First-principles data

Within r²SCAN+rVV10, Al2 Se2 Te2 Zn1(001) (C2, No. 5) is found to have an ionization energy of 5.70 eV. Co5 Ir2 Pd8(001) (I4/m, No. 87) (slab: large) was studied in DFT-r2SCAN, where its *H2O adsorption energy ΔE from r2SCAN equals -0.41 eV. Within r²SCAN+rVV10, olivine-type Ca2SnS4 is found to have an average volume per atom of 26.4 Å³ per atom. Within a fit to the RPA's screening (on r²SCAN's bands), MgCd3S4 (Pm-3m) is found to have a screening parameter of 1.31 Å⁻¹. Within DFT-r2SCAN, Al7 Ga2 (P4/mmm, No. 123) is found to have a total magnetic moment per atom of 0.00 μ_B/atom. Within DFT-r2SCAN, C1 Hf2 N4 (Immm, No. 71) is found to have an energy above the lowest-energy combination of other phases of -44 meV per atom. Within r²SCAN+rVV10, Cd1 Mg1 Te4 Zn2 (I-42m, No. 121) is found to have a bulk modulus B of 46 GPa. Within DFT-r2SCAN, Ba1 Ga1 N3 Th1 Ti1 (Cmcm, No. 63) is found to have a mass density of 6.94 g/cm³, an energy above the lowest-energy combination of other phases of 55 meV per atom, an E_coh of 5.69 eV per atom and a density of states at the Fermi level of 0.09 per eV per atom. W7N9 (P63/mcm) (no spin) was studied in DFT-r2SCAN, where its E_form equals -0.46 eV per atom. Within r²SCAN+rVV10, In1 O6 Te1 Tl1 (Cmmm, No. 65) is found to have an E_form of -1.30 eV per atom. Te1 Th3 (P4/nmm, No. 129) was studied in r²SCAN, for its lowest face, where its surface energy γ equals 0.19 J m⁻² and its Φ equals 3.96 eV. Within r²SCAN+rVV10, Cu9 Sb2 Sn6 (P-3m1, No. 164) is found to have a total magnetic moment per atom of 0.00 μ_B/atom. Mg3TeO6 (Ia-3) was studied in DFT-HSE06, where its calculated minimum direct energy gap equals 4.19 eV. Within DFT-r2SCAN, Bi2 Er1 Sc1(10-10) (P-3m1, No. 164) (remark: on (10−10), N next to Er and Sc, H to Bi) is found to have a r2SCAN energy of NH3 fragments coadsorbed on neighboring sites of -1.28 eV. Within r²SCAN+rVV10, In1 Te1 Zr1 (P4/nmm, No. 129) is found to have an average volume per atom of 24.0 Å³ per atom. Ge3 Nd2 O9 (P-1, No. 2) was studied in DFT-HSE06 (remark: 4f levels left out), where its calculated bandgap equals 5.00 eV.